DFT results

## homogeneous gas reaction MoOCl3 + SiH2 → MoO(SiH2Cl)Cl2 (bond insertion)
transition-state theory with Eckart tunneling on ωB97M-V//ωB97X-D3(BJ) results
remark: this method missed its lab check on rates; in ωB97M-V at 300 °C it's limited by collisions, so only an upper bound; overstated, as the saddle lies below the reactants; may be far slower at low pressure
common logarithm of the high-pressure limiting rate coefficient in cm³ molecule⁻¹ s⁻¹ at 100 °C: -9.4
common logarithm of the high-pressure limiting rate coefficient in cm³ molecule⁻¹ s⁻¹ at 200 °C: -9.3
common logarithm of the high-pressure limiting rate coefficient in cm³ molecule⁻¹ s⁻¹ at 300 °C: -9.3
common logarithm of the high-pressure limiting rate coefficient in cm³ molecule⁻¹ s⁻¹ at 400 °C: -9.2

## first transition state in the aqueous cleavage of the Si-Si bond of SiH2F-SiH3 (a cluster model of silicon) by water, 3 further explicit waters, in pure water, associative path; at this point: Si-O forms and 2 H transfers
B3LYP-D4/C-PCM results
Si(central)–Si(leaving) bond length: 2.360 Å
imaginary-mode frequency νi (magnitude): 378 cm-1
d(Si–O) of the forming bond: 1.881 Å
forming bond–leaving group bond angle: 93 deg

## gas-phase reaction InMe2(nPr) → InMe2 + nPr
PBE0-D3(BJ) results
remark: not checked against measurements
bond dissociation enthalpy, ΔH_298: 236.8 kJ mol⁻¹
reaction entropy at 298 K and 1 bar: 182 J/(mol K)

## Al(CH3)2Cl/Rh(211) adsorption system
r²SCAN+rVV10//rev-vdW-DF2 results
remark: the same calculation in rev-vdW-DF2 missed its lab check on binding energies; some starts fell apart, so it may be short-lived; the slab's lower magnetic state isn't used
G_ads (harmonic), 10 Pa, 200 °C: -1.57 eV
G_ads (harmonic), 10 Pa, 300 °C: -1.30 eV
G_ads (harmonic), 10 Pa, 400 °C: -1.04 eV

## fluorinated silica glass (SiOF) at 7 at.% F (simulated as Si36F8O68), one triplet O2 molecule, at the bottleneck in one periodic cell, closest contact 2.64 Å between O of the gas and F of the glass, opening centred 2.51 Å from the nearest atom of the undisturbed structure
r²SCAN+rVV10 results
remark: the glass is a bond-switching model; the search can miss sites where the gas takes an electron or reacts
jump length across the barrier: 3.3 Å
max net atomic shift over the hop (glass atoms only): 0.4 Å
single-hop migration barrier from the shallower site (coarser settings): 0.04 eV
migration energy Em for that individual jump from its deeper side, computed with coarser settings: 0.15 eV

## GaAl7N8 in Cm, Mo on Al's site, an ordered alloy, on the 4b site with 4 N neighbours at a mean 1.89 Å
r2SCAN results
r_min(Mo–N), charge state q = +3: 1.86 Å
Δr(Mo) from the lattice site, q = +3: 0.04 Å
r_min(Mo–N), charge state q = +2: 1.92 Å
Δr(Mo) from the lattice site, q = +2: 0.07 Å
r_min(Mo–N), charge state q = +1: 1.98 Å
Δr(Mo) from the lattice site, q = +1: 0.13 Å

## cleavage of the Si–N bond by aqueous F⁻ in the Si(CH3)(OH)2-NHSiH3 cluster model of SiCN, 3 additional explicit water molecules, 1 M etchant, associative mechanism
DLPNO-CCSD(T)/CBS//B3LYP-D4 plus ωB97M-V/SMD solvation results
remark: this method missed its lab check; the change with temperature is unreliable; ωB97M-V's Si-N barriers are far below those from measured etch rates
base-10 logarithm of the per-bond Eyring rate in s⁻¹ at 80 °C and an etchant concentration of 1 mol L⁻¹: -1.1

## Pb2ZrTiO6 (PZT 50/50) in R3m, rhombohedral, Ta in an interstitial position (Ta(i))
r²SCAN with HSE06 band edges results
remark: a lower state may be missing; the guest may have taken a host atom's site; an unsure finite-size correction
zero-phonon transition energy for hole capture by the q = +4 defect: 2.44 eV
dFC (hole capture, initial charge state +4): 0.63 eV
mean phonon energy ħω for hole capture at q = +4: 52 meV
lower-bound Huang-Rhys factor for capture of a hole by the defect with charge +4: 12.1
classical energy barrier for hole capture by multiphonon emission at charge +4: 1.30 eV
PL FWHM (300 K, hole capture, initial charge +4): 0.49 eV